Compound, Symmetry, Functional, Elastic Debye temperature [K]
LuAg2 intermetallic, P6/mmm, DFT (PBEsol), 188.9